DFT results

According to PBEsol, interstitial As in 4H-SiC in P63mc (4H polytype, charge +5) (remark: from a small supercell, whose images affect the defect strongly) has a dNN(As–C) of 1.91 Å, a radial force constant of the shortest As–C pair of 13.2 eV/Å², an As–C distance (2nd to 4th nearest C atoms) of 1.92 Å and a k_stretch(As–C) for the 2nd–4th closest C atoms to As of 11.5 eV/Å².